{"formula": "rock-salt TaC", "sg": "No. 225", "case": "+2.25% (110) biaxial strain", "xc": "GGA-PBE", "calculated energy gap [eV]": 0.00}